First-principles data

At the LDA level, a 6-layer stack of WS2 in AbA BcB CaC AbA BcB AbA stacking (sites lettered from the bottom, anions in capitals) (remark: not checked against measurements) shows a perpendicular separation of neighbouring atomic planes across the gap between layers 1 and 2 from the bottom of 2.934 angstrom, a perpendicular separation of neighbouring atomic planes across the gap between layers 2 and 3 from the bottom of 2.940 angstrom, a perpendicular separation of neighbouring atomic planes across the gap between layers 3 and 4 from the bottom of 2.942 angstrom, a perpendicular separation of neighbouring atomic planes across the gap between layers 4 and 5 from the bottom of 2.940 angstrom and a perpendicular separation of neighbouring atomic planes across the gap between layers 5 and 6 from the bottom of 2.934 angstrom.
At the r²SCAN+rVV10 level, a 4-layer stack of GaS in AbbA BccB CaaC AccA stacking (sites lettered from the bottom, anions in capitals) shows a perpendicular separation of neighbouring atomic planes across the gap between layers 1 and 2 from the bottom of 3.188 angstrom, a perpendicular separation of neighbouring atomic planes across the gap between layers 2 and 3 from the bottom of 3.182 angstrom and a perpendicular separation of neighbouring atomic planes across the gap between layers 3 and 4 from the bottom of 3.209 angstrom.
According to r²SCAN+rVV10, a 4-layer stack of GaSe in AbbA CaaC AccA CbbC stacking (sites lettered from the bottom, anions in capitals) has a perpendicular separation of neighbouring atomic planes across the gap between layers 1 and 2 from the bottom of 3.310 angstrom, a perpendicular separation of neighbouring atomic planes across the gap between layers 2 and 3 from the bottom of 3.329 angstrom and a perpendicular separation of neighbouring atomic planes across the gap between layers 3 and 4 from the bottom of 3.310 angstrom.
According to LDA, a 5-layer stack of MoSe2 in AbA BcB AbA BcB CaC stacking (sites lettered from the bottom, anions in capitals) (remark: not checked against measurements) has a perpendicular separation of neighbouring atomic planes across the gap between layers 1 and 2 from the bottom of 3.039 angstrom, a perpendicular separation of neighbouring atomic planes across the gap between layers 2 and 3 from the bottom of 3.049 angstrom, a perpendicular separation of neighbouring atomic planes across the gap between layers 3 and 4 from the bottom of 3.049 angstrom and a perpendicular separation of neighbouring atomic planes across the gap between layers 4 and 5 from the bottom of 3.040 angstrom.
According to LDA, a 6-layer stack of BN in Ab Bc Ab Ca Ab Bc stacking (sites lettered from the bottom, anions in capitals) (remark: not checked against measurements) has a perpendicular separation of neighbouring atomic planes across the gap between layers 1 and 2 from the bottom of 3.227 angstrom, a perpendicular separation of neighbouring atomic planes across the gap between layers 2 and 3 from the bottom of 3.232 angstrom, a perpendicular separation of neighbouring atomic planes across the gap between layers 3 and 4 from the bottom of 3.229 angstrom, a perpendicular separation of neighbouring atomic planes across the gap between layers 4 and 5 from the bottom of 3.229 angstrom and a perpendicular separation of neighbouring atomic planes across the gap between layers 5 and 6 from the bottom of 3.228 angstrom.